| crystal | symmetry | case | method | remark | result |
|---|---|---|---|---|---|
| clean Pd(111) | - | reaction N2H4 → NH2* + NH2* (dissociative adsorption), surface cell area 1.05 nm² | transition-state theory on rev-vdW-DF2//r2SCAN+rVV10 | r2SCAN+rVV10 missed its lab check on barriers; its electronic state is in doubt | log10 of the rate constant of crossing the barrier in s⁻¹ (from the adsorbed state, 100 °C) 2.9; log10 of the rate constant of crossing the barrier in s⁻¹ (from the adsorbed state, 200 °C) 5.0; log10 of the rate constant of crossing the barrier in s⁻¹ (from the adsorbed state, 300 °C) 6.4; log10 of the rate constant of crossing the barrier in s⁻¹ (from the adsorbed state, 400 °C) 7.4 |
| titanium monosilicide | No. 62 | W_Si | optB86b-vdW on r2SCAN geometries | not checked against measurements | solution energy (against bulk W and bulk Si) 3.18 eV |